Pb2LuTaO6 (I4)
functional: r2SCAN
optical dielectric constant calculated with r2SCAN: 5.70

B2 BeTi
functional: r2SCAN+rVV10
magnetization M: 0.00 μB/atom

C2PTaV2 (P6_3/mmc)
functional: r2SCAN
K0: 247 GPa

BaSn2Zn (P4/nmm)
functional: r2SCAN
average volume per atom: 30.7 Å³ per atom